Simulation summary

- Pd6Ba2BAs (C2/m, monoclinic), neutral H at an interstitial site, simulation box of 30 atoms: HSE DOS within ~0.4 eV of EF 0.360 states/eV per atom
- alpha-Ta2C (P-3m1, trigonal), substitutional Rh on the Ta site, 1 of 18 replaced: GGA-PBEsol DOS within ~0.4 eV of EF 0.339 states/eV per atom